Simulation summary

HSEsol predicts that AlGaSSe2 in #9 has a calculated bandgap of 2.72 eV.
PBEsol predicts that a (001) slab of theta-CuGa2 in #123 (5.8 Å slab) has a calculated bandgap of 0.00 eV.